Simulation summary

| compound | case | method | remark | result |
|---|---|---|---|---|
| polar orthorhombic (Pca21) HfO2 with Ti on 9.38% of the cation sites | fully relaxed, single Hf29Ti3O64 SQS | r²SCAN+rVV10 | not checked against measurements | lattice constant a 5.224 Å; lattice constant b 4.989 Å; lattice constant c 5.025 Å |
| gaseous SnH2(NMe2) | name: (dimethylamido)dihydridotin | ωB97X-D3(BJ) | - | zero-point energy 2.575 eV |
| MoF2/MoSi2(10-11) (hexagonal phase, Si termination) | - | RPBE//rev-vdW-DF2 | the same calculation in rev-vdW-DF2 missed its lab check | formation energy (against Mo(s), HF(g) and H2(g)) -1.12 eV |
| single aluminum atom on the ruthenium (0001) surface covered by a full monolayer of hydrogen at fcc hollow sites | - | rev-vdW-DF2 | the same calculation in r2SCAN+rVV10 missed its lab check on metal adatoms | adsorption energy from the free atom (negative if bound) -2.782 eV |